Simulation summary

1. MnRh2In [P4/mmm], neutral Rh antisite on the In site, referenced to the elemental phases, 32 atoms per supercell, biaxial ε∥ = -1% in (001): GGA-PBEsol formation energy 1.66 eV
2. Zr2PdNiCu2Ga2 [P-4m2], neutral Zr vacancy, 32-atom cell, chemical potentials of the pure elements: MS-PBEl (remark: doubtful: it includes the strain energy of another functional's geometry) formation energy 0.83 eV
3. MgNi4Zn [F-43m], neutral Ni antisite on the Zn site, 24-atom cell, chemical potentials of the pure elements: LDA (remark: doubtful: it includes the strain energy of another functional's geometry) formation energy 0.93 eV
4. MgIn2SnO6 [R3], neutral Mg antisite on the Sn site, 40-atom cell, chemical potentials of the pure elements: MS-B86bl (remark: doubtful: it includes the strain energy of another functional's geometry) formation energy 2.11 eV